{"formula": "CO on the (10-11) surface of ruthenium", "xc": "rev-vdW-DF2", "remark": "this method missed its lab check on binding energies", "harmonic free energy of adsorption at 10 Pa and 200 °C [eV]": -1.04, "harmonic free energy of adsorption at 10 Pa and 300 °C [eV]": -0.80, "harmonic free energy of adsorption at 10 Pa and 400 °C [eV]": -0.57}